Simulation summary

With r2SCAN+rVV10, we obtain for the reaction Si-CH3 + H2O → Si-OH + CH4 of one molecule with one Si-CH3 bond in organosilicate glass (SiCOH) with two methyl groups to three Si (modelled as Si27C18O45H54) (at one 1.84 Å bond picked for a low product, with the attacked Si bonded to 3 O and 1 C, and the leaving C to 3 H and 1 Si at angles of 107°, 112° and 113° to the bond, in the product) (remark: the glass is a bond-switching model) a distance from the attacked Si to the molecule's O of 1.62 Å.